r2SCAN meta-GGA gives an O–N defect pair ($\mathrm{O_{i}}$–$\mathrm{N_{C}}$) in 4H-SiC (4H polytype, charge +1, Cs symmetry, atom: the defect's O, with 1 C and 1 Si as neighbours) a valence angle ∠(C–O–Si) of 132 °.